At the PBEsol level, tin incorporated on the aluminum sublattice (Sn$_{\mathrm{Al}}$) in Na$_{2}$Al$_{2}$SSe$_{3}$ [C2, no. 5] (1 in 8) (remark: doubtful) shows a computed widest gap in the density of states around E$_{F}$ of 1.236 eV.

According to r2SCAN+rVV10, Cl substituting for O (site 2 of 2) in ReO2F3 [P21/c] (1 in 16) has a cell spin magnetic moment of 1 μB.

According to AM05, the (10-10) face of NbV$_{5}$ [P-3m1, no. 164] (14.8 Å film) has a computed E$_{gap}$ of 0.00 eV.

According to r2SCAN, Ni$_{8}$Al [I4/mmm, no. 139] has a lattice parameter along the a axis of 7.415 angstrom and a c lattice constant of 3.505 angstrom.